First-principles data

## Nb-Ni-Pd compound NbNiPd$_6$ (Fmmm, orthorhombic)
r²SCAN results
V/N: 14.6 Å3/atom

## holmium iridium silicide HoIrSi (Pnma, orthorhombic)
r²SCAN results
remark: metallic, and in good metals electrons carry most of the heat
Pugh ratio (K/G): 1.93
longitudinal acoustic velocity: 4.71 km s⁻¹
shear-wave speed c$_s$: 2.61 km s⁻¹
average sound velocity: 2.90 km s⁻¹
Debye temperature: 332 K
κ$_{ph}$,min: 0.82 W/(m K)

## C14H19NO3S (P-1)
r²SCAN+rVV10 results
energy above the ground-state hull: 169 meV atom⁻¹
crystal binding energy relative to isolated atoms: 4.66 eV atom⁻¹
ρ: 1.50 g cm⁻³

## FeCu5Ga2 (P4/mmm)
r²SCAN results
heat of formation: -0.04 eV atom⁻¹

## Tl3CuZn2F9 (C2/m)
r²SCAN+U results
electric field gradient (EFG) V$_{zz}$ at copper nuclei: -25.4 ×10²¹ V/m²
η of the EFG at Cu: 0.01
magnitude of the Cu quadrupole coupling constant: 135 MHz
frequency of the uppermost Cu NQR line: 67.5 MHz
electric field gradient (EFG) V$_{zz}$ at zinc nuclei: -1.77 ×10²¹ V/m²
η of the EFG at Zn: 0.06

## rubidium magnesium bromide Rb$_3$Mg$_2$Br$_7$ (Cmmm, orthorhombic)
r²SCAN+rVV10 results
energy separation ΔE to the next valence band: 0.00 eV

## cobalt palladium rhodium oxide Co$_2$PdRhO$_6$ (R3, rhombohedral)
HSE results
calculated band gap E$_g$: 1.79 eV

## calcium lanthanum platinum antimonide CaLaPt$_{10}$Sb$_2$ (R$\bar{3}$, rhombohedral)
r²SCAN results
Fermi-level DOS projected onto Ca 3d orbitals (per eV per Ca atom): 0.18
Fermi-level DOS projected onto La 5d orbitals (per eV per La atom): 0.18
Fermi-level DOS projected onto La 4f orbitals (per eV per La atom): 0.059
Fermi-level DOS projected onto Pt 5d orbitals (per eV per Pt atom): 0.67
Fermi-level DOS projected onto Sb 5s orbitals (per eV per Sb atom): 0.065
Fermi-level DOS projected onto Sb 5p orbitals (per eV per Sb atom): 0.44